First-principles data

* freestanding (100)-oriented ZrO2 thin film 6 cation layers thick, cut from the ferroelectric orthorhombic Pca2_1 phase, bulk P along [001], H2O surface density of 2 per 26 Å² on each of the two faces: r2SCAN+rVV10 (remark: this method missed its lab check) surface energy γ (mean of both faces, relative to the crystal and free H2O at 0 K) -0.09 J/m^2, adsorption energy per H2O relative to the bare film (negative if favorable) -1.490 eV
* a free-standing (100) film of 6 cation layers cut from monoclinic (P21/c) Hf0.5Zr0.5O2, Hf and Zr in alternate planes, at -1.5% biaxial strain, bare: one-shot HSE06 on r2SCAN+rVV10 orbitals and geometries (remark: not checked against measurements) surface energy γ (mean of both faces, relative to the equally strained crystal) 1.76 J/m^2, ΔE vs. unstrained bulk m-phase (P21/c) 509.1 meV per cation, bulk energy difference ΔE (equally strained parent crystal minus unstrained monoclinic P21/c) 20.4 meV per cation
* Rh2Si (001) (Pnma, No. 62), outer planes as cut: Si/Rh/Rh/Si at depths of 0.0/0.7/1.5/2.1 Å, axes: 5.5 × 3.9 × 7.4 Å: RPBE//rev-vdW-DF2 (remark: not checked against measurements) surface energy γ (at mid-range chemical potentials) 2.11 J/m^2
* a free-standing (001) film of 6 cation layers cut from β (C2/m) Ga2O3, indexed on a 12.2 × 3.0 × 5.8 Å cell, 2×1 cell, with 2 HF taken up on each face per 37 Å² cell: LDA on r2SCAN+rVV10 geometries (remark: not checked against measurements) surface energy γ (mean of both faces, relative to the crystal and free HF at 0 K) -0.58 J/m^2, energy relative to the bulk β (C2/m) phase and free HF at 0 K -112.5 meV per cation, adsorption energy per HF relative to the bare film (negative if favorable) -2.648 eV
* CuAl (C2/m), (310) surface, outer planes as cut: Cu/Al/Cu/Cu at depths of 0.0/0.3/0.6/0.8 Å, axes: 12.1 × 4.1 × 6.9 Å: r2SCAN+rVV10//rev-vdW-DF2 (remark: not checked against measurements) surface energy γ (at mid-range chemical potentials) 1.96 J/m^2
* freestanding (110)-oriented tetragonal HfO2 (P42/nmc) thin film with a thickness of 6 cation layers, indexed with a = 3.6 Å, b = 3.6 Å, c = 5.2 Å, coverage of 1 H2O per 26 Å² on each surface: r2SCAN+rVV10 (remark: this method missed its lab check; it may have no barrier to the lower form; only metastable) surface energy γ (mean of both faces, relative to the crystal and free H2O at 0 K) 0.95 J/m^2
* freestanding (100)-oriented film of θ-phase Al2O3 (C2/m, 6 cation layers thick), ε∥ = -2% (biaxial), both faces clean, (hkl) in the 11.8 × 2.9 × 5.6 Å setting: r2SCAN on r2SCAN+rVV10 geometries (remark: not checked against measurements) surface energy γ (mean of both faces, relative to the equally strained crystal) 0.71 J/m^2, energy relative to the bulk α (corundum, R-3c) phase without strain 194.2 meV per cation, energy of the equally strained crystal that it was cut from relative to the bulk α (corundum, R-3c) phase without strain 78.0 meV per cation, vacuum-level difference ΔE_vac between the two sides (absolute value) 0.00 eV
* Al3Sc (100) (Pm-3m, No. 221), outer planes as cut: AlSc/Al2/AlSc/Al2 at depths of 0.0/2.0/4.1/6.1 Å: rev-vdW-DF2 (remark: not checked against measurements) surface energy γ (at mid-range chemical potentials) 1.47 J/m^2, surface energy γ (Al-poor limit) 1.27 J/m^2, surface energy γ (Al-rich limit) 1.68 J/m^2
* ScSi (Cmcm), (021) surface, outer planes as cut: Si/Sc/Sc/Si at depths of 0.0/1.1/1.3/2.4 Å, axes: 4.0 × 9.9 × 3.7 Å: optB88-vdW//rev-vdW-DF2 (remark: not checked against measurements) surface energy γ 1.75 J/m^2
* isolated slab of 8 cation layers cleaved from bulk Fm-3m fluorite CeO2 parallel to (111), nothing adsorbed on either face: one-shot HSE06 on r2SCAN+rVV10 orbitals and geometries (remark: not checked against measurements) surface energy γ (mean of both faces) 0.80 J/m^2, energy relative to the bulk cubic (fluorite, Fm-3m) phase 158.7 meV per cation
* freestanding rutile-type GeO2 (P42/mnm) nanosheet with (100) faces and a thickness of 8 cation layers, nothing adsorbed on either face: PBEsol on r2SCAN+rVV10 geometries (remark: not checked against measurements) surface energy γ (mean of both faces) 1.03 J/m^2, total energy minus that of the bulk rutile (P42/mnm) phase 204.5 meV per cation, vacuum-level difference ΔE_vac between the two sides (absolute value) 0.00 eV
* substrate-free ultrathin film of anatase-type TiO2 (parent space group I41/amd, (112) orientation, 6 cation layers), H2O adsorbed on both faces, 4 per 29 Å² on each: LDA on r2SCAN+rVV10 geometries (remark: the same calculation in r2SCAN+rVV10 missed its lab check) surface energy γ (mean of both faces, relative to the crystal and free H2O at 0 K) -1.60 J/m^2, adsorption energy per H2O relative to the bare film (negative if favorable) -1.223 eV
* a free-standing (0001) film of 6 cation layers cut from layered hexagonal (P63/mmc) AlN, indexed on a 3.3 × 3.3 × 4.1 Å cell, bare: r2SCAN on r2SCAN+rVV10 geometries (remark: not checked against measurements) surface energy γ (mean of both faces) 0.96 J/m^2, relative energy (bulk P63mc wurtzite taken as zero) 409.3 meV per cation, energy of the crystal that it was cut from relative to the bulk wurtzite (P63mc) phase 221.8 meV per cation, vacuum-level difference ΔE_vac between the two sides (absolute value) 0.00 eV
* Ru (40-43) (P6_3/mmc, No. 194), vicinal, unreconstructed, terrace plane: (10-11), terrace termination: short d12, edge termination: 2nd lowest PBEsol energy, min. CN: 6 (Ru): PBEsol (remark: not checked against measurements) surface energy γ 3.60 J/m^2
* free-standing rs-GaN(100) (bulk space group Fm-3m, thickness of 4 cation layers), nothing adsorbed on either face: r2SCAN+rVV10 (remark: not checked against measurements) surface energy γ (mean of both faces) 1.39 J/m^2, relative energy (bulk P63mc wurtzite taken as zero) 1254.7 meV per cation, energy of the crystal that it was cut from relative to the bulk wurtzite (P63mc) phase 867.8 meV per cation, vacuum-level difference ΔE_vac between the two sides (absolute value) 0.00 eV
* AlNi (Pm-3m, No. 221), (2 2 -1) face, unreconstructed, vicinal to (110), second most stable step-edge termination (PBEsol, mid-range chemical potentials), lowest-coordinated atom 7-fold Ni, deficit of 0.5 Al atoms per period relative to bulk plus terraces: RPBE on rescaled PBEsol geometries (remark: not checked against measurements) surface energy γ (chemical potentials midway between the pure elements' limits) 1.82 J/m^2